Computed values

At the PBEsol on r²SCAN+rVV10 geometries level, a free-standing (001) film of 6 cation layers cut from monoclinic (P21/c) ZrO2 (2×1 cell, bare, doped with 2 Y for Zr and 1 O vacancy per 54 Å² cell, dopants in the outermost cation layer) (remark: not checked against measurements) shows an energy of solution of cubic bixbyite Y2O3 with formation of monoclinic ZrO2 of -0.066 eV per Y and a change in vacuum-level discontinuity on dopant incorporation (surface near the dopants minus remote surface) of -1.11 eV.